formula	space group	method	formation energy per atom [eV atom⁻¹]
CuPb₂Cl₆	#14	r2SCAN+rVV10	-1.23
Ga₆PtNi	#12	r²SCAN	-0.30
Zr2TiInO	P4/mmm	r²SCAN	-1.29
Cu2AuAsS4	I-42m	r²SCAN	-0.16
Sc6CSb2	Fm-3m	r²SCAN	-0.72
Ni6OF11	Amm2	r2SCAN+U	-2.15
Mn₄Mg₃O₇	#71	r2SCAN+U	-2.40
CaAgBi	Pnma	r2SCAN+rVV10	-0.64
TcLaSi	#129	r²SCAN	-0.64
PuTl₃Na₂O₆	#12	r2SCAN+U	-1.68
C₁₁H₅AuCl₂F₅N	#2	r2SCAN+rVV10	-0.42
Ir₅Nb₄Zr	#123	r²SCAN	-0.61
Ga₂NiFe₄	#166	r²SCAN	-0.15
K2SrCdI6	R3	r2SCAN+rVV10	-1.42
IBrCl₂	#2	r2SCAN+rVV10	-0.25
Mo₄W₃Nb	#47	r²SCAN	-0.06